{"formula": "Mn2Pt9Bi", "sg": "P4/mmm, tetragonal", "xc": "r²SCAN", "Bi 6p orbital occupancy per atom": 2.9, "barycentre of the filled part of the Bi 6p band referenced to the Fermi energy [eV]": -5.38}
{"formula": "Nb7Fe6B8", "sg": "P6/m, hexagonal", "xc": "r²SCAN", "electric field gradient V_zz at Fe [×10²¹ V/m²]": -1.66, "iron electric field gradient (EFG) asymmetry parameter": 0.87}
{"formula": "SrPb5Te6", "sg": "C2/m", "xc": "r2SCAN+rVV10", "nearest-neighbour Pb–Te distance [Å]": 3.23, "nearest-neighbour Sr–Te distance [Å]": 3.29}
{"formula": "Ca3Cu4Al2", "sg": "C2/m, monoclinic", "xc": "r²SCAN", "formation energy [eV/atom]": -0.3}